{"formula": "Mn2Fe2CoNi", "sg": "P4mm, No. 99", "case": "1 + 1 superlattice", "xc": "MEAM (force field)", "bulk modulus [GPa]": 169}
{"formula": "ZrSnGeSiO8", "sg": "Pm", "case": "1 + 1 superlattice", "xc": "SevenNet-0 (machine-learned potential)", "bulk modulus [GPa]": 212}
{"formula": "Re6GaIr", "sg": "P4/nmm, No. 129", "case": "2 + 2 superlattice", "xc": "PET-OMat-S (machine-learned potential)", "bulk modulus [GPa]": 270}
{"formula": "CdMgZn2Se2S2", "sg": "P3m1, No. 156", "case": "2 + 2 superlattice", "xc": "PBEsol", "bulk modulus [GPa]": 61}
{"formula": "Na2Ag2TeSe", "sg": "P4/nmm, No. 129", "case": "2 + 2 superlattice", "xc": "PBEsol", "bulk modulus [GPa]": 36}
{"formula": "CuAgAl2Se4", "sg": "I-4, No. 82", "case": "1 + 1 superlattice", "xc": "PET-MAD-S 1.6 (machine-learned potential)", "bulk modulus [GPa]": 61}
{"formula": "Mg3SbAs", "sg": "P2/m, No. 10", "case": "1 + 1 superlattice", "xc": "PET-MAD-S 1.6 (machine-learned potential)", "bulk modulus [GPa]": 49}
{"formula": "CuAu-ordered GaP0.5As0.5", "sg": "P-4m2, No. 115", "xc": "PBEsol", "bulk modulus [GPa]": 77}